{"compound": "tetragonal K₂InF₅", "space_group": "P4/mmm, no. 123", "method": "DFT-HSE06", "remark": "without LO-TO splitting", "highest zone-center phonon frequency [cm⁻¹]": 557}
{"compound": "orthorhombic ordered CaSe₀.₂₅S₀.₅Te₀.₂₅", "space_group": "Pmmm, no. 47", "method": "DFT-r2SCAN", "hole mass (harmonic mean over directions) [m_e]": 0.432}